DFT results

TASK predicts that an O vacancy with added F near the interface of nitrided SiO2 on the polar faces of 4H-SiC (0.9 Å inside the nitrided a-SiO2 layer from interface 1, the (0001) Si face of 4H-SiC) (remark: one site in one model; the same calculation in HSE06 missed its lab check) has an ε(+1/0) − E_VBM, 4H-SiC of 2.11 eV and an ε(0/-1) − E_VBM, 4H-SiC of 2.26 eV.
DFT-HSE06 gives interstitial H near the interface of Al2O3 on 4H-SiC(0001) (2.4 Å into the amorphous Al2O3 from interface 2, the C face, (000-1), of 4H-SiC against Al2O3, bonded to 1 O at charge +1, bonded to 2 Al at charge -1) (remark: one site in one model; its depth differs with its charge; this method missed its lab check) an ε(+1/-1) − E_VBM, 4H-SiC of 1.79 eV, an EC − ε(+1/-1) of 4H-SiC of 1.35 eV, an Et − Ev (+1/-1), a-Al2O3 of 4.01 eV and a (+1/-1) charge transition level below the CBM of amorphous Al2O3 of 1.43 eV.